r2SCAN run on Ba2Pd5In4 in Fmmm, (111) surface, ending in Ba over In finished: work function φ = 2.52 eV
r2SCAN run on Mo3Co2N (110) surface in P4132, outermost layer Mo, subsurface Mo2N2 finished: work function φ = 3.71 eV
r2SCAN run on Y3Ir2PdSn3 (0001) surface in P-62m, outermost layer Ir2Sn3, subsurface Y3Pd finished: work function φ = 4.58 eV
r2SCAN run on Mg3W2Al18 in Fd-3m, (100) surface, ending in 2 Al over MgAl4 finished: work function φ = 4.46 eV
r2SCAN run on shandite-type Ni3Sn2S2 (0001) surface in R-3m, outermost layer Sn, subsurface S finished: work function φ = 4.42 eV
r2SCAN run on pyrochlore Lu2V2O7 (110) surface, outermost layer LuVO3, subsurface 2 O finished: work function φ = 4.04 eV
r2SCAN run on MgZr3PdPt2Al2 (131) surface in Amm2, outermost layer 2 Pt, subsurface 2 Zr finished: work function φ = 4.17 eV
r2SCAN run on YScCu (101) surface in Pnma, outermost layer YCu, subsurface Y finished: work function φ = 2.97 eV
r2SCAN run on Sc2HfAlC (101) surface in P4/mmm, outermost layer ScAlC, subsurface ScHf finished: work function φ = 3.56 eV
r2SCAN run on Li2BaSi (001) surface in Pmmn, outermost layer Ba, subsurface Si finished: work function φ = 1.94 eV
r2SCAN run on LaPd3S4 in Pm-3n, (110) surface, ending in half a plane of Pd over LaS2 finished: work function φ = 3.75 eV
r2SCAN run on LaPd2Ge (101) surface in Pnma, outermost layer La, subsurface La and Ge finished: work function φ = 2.90 eV
r2SCAN run on ScCu4In (100) surface in F-43m, outermost layer half a plane of Sc, subsurface 2 Cu finished: work function φ = 3.41 eV
r2SCAN run on Y4Ni3Pt (100) surface in Pm, outermost layer YNi, subsurface YNi and Ni finished: work function φ = 2.99 eV
r2SCAN run on nowackiite (Cu6Zn3As4S12), (10-11) facet, outermost layer Zn (out of ZnS), subsurface S (out of AsS) and Cu finished: work function φ = 4.94 eV
r2SCAN run on Sc7P3 in P63mc, (0001) surface, ending in 3 Sc over Sc finished: work function φ = 3.37 eV
r²SCAN+rVV10 run on La4SnBi2 (101) surface in I-42d, outermost layer Bi, subsurface La and Bi finished: work function φ = 3.62 eV
r²SCAN+rVV10 run on Bi2Ge3Te6 (01-15) surface in R3m, outermost layer Ge, subsurface Te, Te, Bi and Te finished: work function φ = 4.60 eV
r2SCAN run on IrGe (101) surface in Pnma, outermost layer Ge, subsurface Ir2Ge finished: work function φ = 4.96 eV
r2SCAN run on L21 TbAg2In (110) surface, outermost layer TbAg2In, subsurface TbAg2In finished: work function φ = 3.78 eV
r2SCAN run on Y3Co3Al in Cmcm, (010) surface, ending in 2 Y over Co finished: work function φ = 2.41 eV
r2SCAN run on Pt5SnSi (001) surface in P4/mmm, outermost layer half a plane of PtSn, subsurface 2 Pt finished: work function φ = 4.50 eV
r2SCAN run on PrAgPb (10-10) surface in P63mc, outermost layer AgPb, subsurface 2 Pr finished: work function φ = 4.27 eV
r2SCAN run on Ag2NiCr3Se8 (10-11) surface in R-3m, outermost layer half a plane of Cr, subsurface Ag finished: work function φ = 4.69 eV
r2SCAN run on SmAg2Si2 in I4/mmm, (001) surface, ending in half a plane of Ag over Si finished: work function φ = 3.59 eV
r2SCAN run on Sc2Te (001) surface in Pnma, outermost layer Te (out of ScTe), subsurface Sc (out of ScTe), Sc, Sc, Sc, Te, Sc, Te, 2 Sc, Te, Sc, Te, Sc, Sc, Sc, ScTe, ScTe and Sc finished: work function φ = 3.21 eV
r2SCAN run on TaNi4Pd (100) surface in F-43m, outermost layer 2 Ni, subsurface Ta finished: work function φ = 4.78 eV
r2SCAN run on Ag6SbF12 in R-3, (0001) surface, ending in 3 F over 3 F and 3 Ag finished: work function φ = 6.18 eV
r2SCAN run on BaIrP (100) surface in P213, outermost layer P, subsurface Ba finished: work function φ = 2.85 eV
r2SCAN run on Sr6Zn2N (001) surface in P21/c, outermost layer half a plane of Sr, subsurface 2 Sr finished: work function φ = 2.66 eV
r2SCAN run on Ca4MgAu in F-43m, (111) surface, ending in 3 Ca over Mg finished: work function φ = 2.82 eV
r2SCAN run on NbPtSi in Pnma, (210) surface, ending in Si over Nb finished: work function φ = 4.66 eV